First-principles data

Task: estimate the optB88-vdW//r2SCAN+rVV10 result for (cyclopentadienyl)tris(dimethylamido)hafnium adsorbed on surface-chlorinated ($\bar{1}$11)-oriented monoclinic HfO$_2$ carrying 2.3 terminally bound and 6.9 bridge-bonded Cl per nm² (supercell area of 1.31 nm²) (remark: not checked against measurements; includes the strain of a crowded layer).
Answer: E$_{ads}$ of the molecule (negative = bound) -0.94 eV

Q: What does r2SCAN+rVV10 give for bis(hexafluoroacetylacetonato)copper adsorbed on methylated a-SiO$_2$ representing SiOCH, with surface densities of 2.8 nm⁻² for Si-CH$_3$ and 1.4 nm⁻² for OH (supercell area of 2.90 nm²) (remark: not checked against measurements; one patch of a glass that a learned potential made; the slab may have a lower form)?
A: The E$_{ads}$ of the molecule (negative = bound) is -1.28 eV.